First-principles data

- Co(CH2CHCH2)(CO)3 adsorbed on Co/Si-terminated CoSi(100) precovered with 20.5 Co per nm², 1.56 nm² cell: rev-vdW-DF2 (remark: an adsorbed state may be short-lived; it may split as it lands) shortest Co(adsorbate)–Co(surface) bond length 2.38 angstrom, shortest C–Co bond length between adsorbate and surface 1.89 angstrom, shortest O–Co bond length between adsorbate and surface 1.95 angstrom, longest carbon-carbon bond length in the adsorbate 1.46 angstrom, length of the longest Co-C bond within the adsorbed species 2.07 angstrom, length of the longest C-O bond within the adsorbed species 1.29 angstrom
- HF etching of the Si–O bond of Si(CH3)2–O in the cyclic cluster Si(CH3)2O(SiH2O)3 modelling a low-k organosilicate, in aqueous solution, explicit solvation by 3 further H2O, 1 mol dm⁻³ etchant, by an associative mechanism: PBE0-D3(BJ)/SMD//B3LYP-D4 (remark: this method missed its lab check) maximum Gibbs energy rise from the reactants or any minimum to a later transition state at 25 °C 99.0 kJ/mol, log10(k_Eyring/s⁻¹) per bond at 25 °C with 1 mol/L etchant -4.5